DFT results

At the B3LYP-D4/C-PCM with 12 explicit outer waters level, the [VCl(OH)(H2O)4]⁺ cation in water (S = 1 state in an octahedral environment) shows a mean bond length from V to Cl of 2.466 Å, a mean bond length from V to hydroxide of 1.899 Å, a mean bond length from V to water of 2.048 Å, a number of hydrogen bonds donated to the outer waters of 8 and a number of hydrogen bonds accepted from the outer waters of 4. According to r2SCAN+rVV10, 2-atom Au cluster on the Ta(110) surface (energetically preferred flat adsorption geometry) has a shortest Au-Au distance within the cluster of 3.05 Å, a shortest distance to a surface Ta atom of 2.67 Å, a net Bader charge on the cluster of -1.41 e, a net Hirshfeld spin moment on the cluster of 0.0 μB and an adhesion energy against the free cluster frozen in this shape (positive if bound) of 7.92 eV. At the PBE0-D3(BJ)//ωB97X-D3(BJ) level, the gas-phase dissociation IrCp(C2H4)(CO) → IrCp(C2H4) + CO (remark: not checked against measurements) shows a bond dissociation energy at 0 K of 2.81 eV. At the r2SCAN-D4//ωB97X-D3(BJ) level, the gas-phase dissociative ionization e⁻ + AlH(AsH3) → Al(AsH3) + H⁺ + 2 e⁻ (remark: not checked against measurements; the neutral has a lower form) shows a thermochemical threshold energy at 0 K of 16.44 eV. At the PBE0-D3(BJ)//ωB97X-D3(BJ) level, the gas-phase dissociative electron attachment e⁻ + PMe2Ph → PMe2 + Ph⁻ (remark: not checked against measurements) shows a thermochemical threshold energy at 0 K of 2.55 eV. According to HSE06 on r2SCAN geometries, a Zn atom (neighbours O at 1.98, 2.03, 2.06 and 2.08 Å; H at 1.80 Å; nearest metal Zn at 2.86 Å; 1.8 Å from the defect) at interstitial H (charge 0; as H on metal; nearest metals Zn at 1.7 Å, Zn at 1.8 Å, Zn at 3.0 Å, Zn at 3.2 Å and Zn at 3.3 Å) in amorphous Ga-Zn oxide (Ga:Zn = 1:5) (remark: a learned potential made the glass; the isotropic part lacks core polarization; this form is never the stable one in HSE06) has an isotropic ⁶⁷Zn hyperfine coupling of -42.9 MHz, a principal ⁶⁷Zn hyperfine value (smallest in size) of -29.2 MHz, a principal ⁶⁷Zn hyperfine value (middle in size) of -46.2 MHz and a principal ⁶⁷Zn hyperfine value (largest in size) of -53.2 MHz. At the ωB97M-V//ωB97X-D3(BJ) level, the gas-phase dissociation [(GaH3)2]⁺ (in loosely held pieces) → GaH3⁺ (as loosely held pieces) + GaH3 (remark: not checked against measurements) shows a dissociation energy at 0 K of 2.27 eV. At the harmonic transition-state theory on RPBE//rev-vdW-DF2 level, the reaction Ru(C2H5)Cp(CO)2* → Ru(C2H5)Cp(CO)* + CO* on Ru(0001) precovered with 5.0 C2H5 per nm² (supercell area of 1.59 nm²) (remark: the layer rearranges into a higher form than its reference, and a lower one may exist; the search may have missed a lower arrangement of the layer; may be too fast, as any rise to the separated fragments isn't counted) shows a log10 of the reaction probability per collision from the gas (300 °C, if the layer doesn't block it) of -36.4.